Simulation summary

[r2SCAN+rVV10] AlBNP [Pmc21], +3% biaxial strain in the (001) plane, other dimensions held: calculated energy gap = 0.85 eV
[DFT (r2SCAN)] Ca₄Pt [P2/m]: frequency of the lowest Γ-point optical mode (negative values denote imaginary frequencies) = 51.29 cm⁻¹
[SevenNet-l3i5 (machine-learned potential)] Nb4B2SnSb [P-6m2]: incompressibility = 145 GPa
[AM05] MgCdCu [P4/nmm], at the lattice parameters of MgAgCu: density of states N(E) averaged over approximately EF ± 0.2 eV = 0.218 states/eV per atom
[HSE03] TiAl₂ [Cmmm], (100) in-plane biaxial strain of -1%: frequency of the lowest Γ-point optical mode (negative values denote imaginary frequencies) = 222.8 cm⁻¹
[PET-MAD-S 1.6 (machine-learned potential)] BaPb3S4 [Cmmm], -0.8% uniaxial strain along [010]: strain energy = 0.733 meV per atom, longitudinal stress in uniaxial tension (+) or compression (−) = -1.022 GPa
[DFT (r2SCAN)] Ga₅N₂As₂Sb [R3m], (0001)-plane biaxial strain: +2%, cell clamped out of plane: frequency of the lowest Γ-point optical mode (negative values denote imaginary frequencies) = 40.89 cm⁻¹
[hybrid DFT (HSE06)] Sn2Se3 [P-3m1] (remark: doubtful: it includes the strain energy of another functional's geometry): formation energy per atom = -0.32 eV/atom
[DFT (PBEsol)] AgMgInSe₃ [Cm]: incompressibility = 51 GPa
[AM05] CrB4 [Immm], -0.8% uniaxial strain along [100]: density of states N(E) averaged over approximately EF ± 0.2 eV = 0.098 states/eV per atom
[DFT (r2SCAN)] BaLa₂Fe [R3m]: theoretical density = 5.402 g/cc, average nearest-neighbour interatomic distance = 3.100 Å, unit-cell parameter a = 4.160 Å, lattice parameter c = 28.98 Å, mean distance d_avg of the 6 nearest atoms from the Fe site = 2.767 Å
[PBE0] AgCd₂InS₄ [I-42m], 1.5 GPa: cell volume per atom = 24.5 A^3/atom